DFT results

DFT (r2SCAN) run on Ga3NSb2 in I-4m2, on the lattice of In3NSb2 finished: mean distance to the nearest neighbour = 2.553 Å, mean distance from the Ga site to its first shell of neighbours = 2.553 Å
PBEsol on HSE06 bands + spin-orbit coupling run on ordered Sc0.25In0.5Al0.25N in Cmmm, no. 65, uniaxially strained by -2% along [001] finished: electron mobility at 300 K (mean over directions) = 727.6 cm²/(V s), electron mobility at 300 K (along the stress) = 757.6 cm²/(V s), electron mobility at 300 K (across the stress, on average) = 712.5 cm²/(V s), hole mobility at 300 K (mean over directions) = 98.08 cm²/(V s), hole mobility at 300 K (along the stress) = 172.4 cm²/(V s), hole mobility at 300 K (across the stress, on average) = 60.93 cm²/(V s)
DFT-PBEsol run on MnCoTe in F-43m, -3% uniaxial strain along [111] finished: density of states within about 0.2 eV of the Fermi level = 0.404 states/eV per atom, mean Fermi velocity = 4.751 10⁵ m/s, spin polarisation near the Fermi level = 100 %, largest spin moment on one atom = 3.409 μB, energy relative to the unstrained cell = 6.825 meV/atom, uniaxial stress, positive in tension = -4.631 GPa
HSEsol run on Lu1 O1 Y3 in Pm-3m, no. 221 finished: volume = 23.2 Å³/atom